Calculated properties

## an N dangling bond (backed by two Si) with O in place of the N near the interface of Si3N4 on the polar faces of Al0.25Ga0.75N, 1.8 Å into the amorphous Si3N4 from interface 2, the N face, (000-1), of Al0.25Ga0.75N against Si3N4
HSE06 hybrid DFT results
remark: one site in one model; this method missed its lab check
Fermi contact coupling of 29Si at the atom carrying the most spin, charge state -1: -986.0 MHz

## SiOₓ (amorphous, x = 1.5, cell formula Si44O66), reaction Si-O + H2 → Si-H + H-O of one molecule with one Si-O bond, for a single 1.66 Å bond selected for its low transition-state energy, attacked Si coordinated by 3 O and 1 Si, leaving O by 2 Si, Si–O–Si angle 121°
PBE0-D3(BJ) on r2SCAN+rVV10 geometries results
remark: not checked against measurements; the glass is a bond-switching model
pre-reaction complex (PRC) formation energy from the free gas molecule and the empty glass host: -0.09 eV

## HF-modified (5.5 nm⁻²) reconstructed a-SiO2 surface with free OH, recoil ejection of SiF2(OH) from the surface, COM kick to SiF2(OH) along the outward normal, E_recoil = 14.24 eV, 1 Si-O bond to slab, group's Si at depth 1.40 Å from topmost atom, A_cell = 1.45 nm², T = 0 K, one run
r2SCAN molecular dynamics results
remark: a learned potential made the glass
maximum slab-atom displacement d_max as the SiF2(OH) clears the surface: 4.55 Å

## α-Si3N4 (space group P31c), Ce on Si's site, on the 6c site with 4 N neighbours at a mean 1.74 Å
r2SCAN meta-GGA results
off-centre displacement of the Ce atom at charge +2: 2.05 Å
off-centre displacement of the Ce atom at charge +1: 2.05 Å

## amorphous In-Zn-O with In:Zn = 2:1, O atom (bonded to 3 In and 1 Zn; to 1 In and 2 Zn without the defect; 2.65 Å from the defect) at interstitial H (charge -1; as H on metal; nearest metals Zn at 1.7 Å, In at 1.9 Å, Zn at 2.8 Å, Zn at 3.0 Å and Zn at 3.4 Å)
r2SCAN meta-GGA results
remark: such values missed their lab check; a learned potential made the glass; usually not the lowest form at this charge; includes a lasting rearrangement of the glass
¹⁷O quadrupolar coupling constant C_Q: -2.12 MHz
quadrupolar asymmetry parameter η_Q: 0.72

## gas-phase dissociative electron attachment e⁻ + Zr(tBu)(OMe)3 → Zr(OMe)3 + tBu⁻
PBE0-D3(BJ)//ωB97X-D3(BJ) results
remark: not checked against measurements
minimum energy thermochemically required for the reaction at 0 K: 2.70 eV

## GaInZnO4 (space group R3m), Pb_Ga defect, ordered host, 1×10²⁰ defects per cm³ in charge state +1, excluding free-carrier scattering
PBEsol (partly with r2SCAN force constants) + T-matrix and Boltzmann transport results
remark: the same calculation in r2SCAN missed its lab check on dopants that give free carriers; the real, disordered material conducts heat much less well
average phonon-defect relaxation rate 1/τ at 0.5 THz, mass mismatch only: 0.026 ns⁻¹
average phonon-defect relaxation rate 1/τ at 1 THz, mass mismatch only: 0.49 ns⁻¹
average phonon-defect relaxation rate 1/τ at 1.5 THz, mass mismatch only: 3.6 ns⁻¹
average phonon-defect relaxation rate 1/τ at 2 THz, mass mismatch only: 14 ns⁻¹
average phonon-defect relaxation rate 1/τ at 3 THz, mass mismatch only: 35 ns⁻¹
average phonon-defect relaxation rate 1/τ at 4 THz, mass mismatch only: 35 ns⁻¹

## non-crystalline In–Ga–Zn oxide with [In]:[Ga]:[Zn] = 4:1:1, O atom (bonded to 3 In; 3.71 Å from the defect) at interstitial H (charge +1; as a hydroxyl; nearest metals Zn at 2.4 Å, Ga at 2.5 Å, In at 2.6 Å, In at 2.8 Å and In at 2.9 Å)
r2SCAN meta-GGA results
remark: not checked against measurements; a learned potential made the glass; without the cell's charged background, about 0.2 eV higher per unit of positive charge; with the core hole its sign may differ
initial-state contribution to the O 1s binding energy shift from the average over O atoms in the defect-free film: 0.09 eV
initial-state ΔBE(O 1s) vs. the same atom without the defect: -0.08 eV

## B- and P-doped silica glass with B:P:Si = 3:2:14 (simulated as Si28B6P4O75), reaction P-O + CH3OH → P-OCH3 + H-O of one molecule with one P-O bond, at one 1.57 Å bond picked for a low product, with the attacked P bonded to 4 O, and the leaving O to 1 P and 1 Si at an angle of 151° to the bond, with the molecule beside it, before it reacts
r2SCAN+rVV10 results
remark: the glass is a bond-switching model
d(P–O) between the attacked and leaving atoms: 1.56 Å
separation between the P under attack and the incoming molecule's O: 3.71 Å
internuclear distance r from the transferred H to the O of the attacking molecule: 0.98 Å
distance d(O–H) between the leaving and transferred atoms: 4.07 Å

## amorphous In-Zn oxide (In:Zn = 1:5), O atom (neighbours Zn at 2.00 Å (which has 4 O), Zn at 2.00 Å (3 O), Zn at 2.14 Å (4 O), In at 2.22 Å (6 O); 3.25 Å from the defect) at an O vacancy (charge 0; the missing O was bonded to 4 Zn; nearest metals Zn at 1.6 Å, Zn at 1.8 Å, Zn at 1.8 Å, Zn at 2.2 Å and Zn at 2.7 Å), 1 eV broadening, energy scale calibrated to ZnO's measured peak
LAK with a full core hole on r2SCAN geometries results
remark: not checked against measurements; a learned potential made the glass; it may ionize in a larger cell
oxygen K-edge photoabsorption cross section at peak 1 of 3: 0.88 Mb
cross section at the 2nd of 3 maxima in the O K-edge NEXAFS: 0.81 Mb
O K-edge XANES intensity at the top of peak 3 of 3 (as a cross section): 0.53 Mb

## 4H-SiC (space group P6₃mc) in which Ti replaces 6.25% of the Si atoms (3.0×10²¹ cm⁻³), periodically repeated neutral dopants, k site coordinated by 4 C, r2SCAN lattice constants of the pristine host, site symmetry 3m, no SOC
LAK on r2SCAN geometries results
remark: not checked against measurements; another form is close in energy, and other methods may prefer it
number of mobile carriers per dopant in the bands of the host: 0.00

## a bilayer of GaSe-type In2SSe (S-In-In-Se from the bottom) midway between AbbA BaaB and AbbA CbbC stacking, sites lettered from the bottom, anions in capitals
rev-vdW-DF2 results
remark: not checked against measurements; sensitive to the choice of valence shells
energy difference from the AbbA BaaB stacking: 15.78 meV per unit cell
interlayer distance between facing atomic planes: 3.115 Å